| Crystal | Symmetry | Case | Functional | Remark | Result |
|---|---|---|---|---|---|
| K2ZnC2O6 | R-3m | - | r²SCAN | doubtful | hole effective mass (harmonic mean over directions) 1.728 m0 |
| RhCo4Ni | P3m1 | at 6 GPa | LDA | - | total magnetic moment per atom 1.19 μ_B/atom |
| GeSi9 | I-4 | biaxially strained by -2.4% in the (001) plane | PBEsol | - | computed E_g^dir 0.766 eV |
| In2PSb | R3m | - | PET-MAD-S 1.6 (machine-learned potential) | - | volume 30.1 A^3/atom |